Simulation summary

GGA-PBEsol predicts that TiIr5 (space group Cmmm) has a formation energy per atom of -0.46 eV per atom.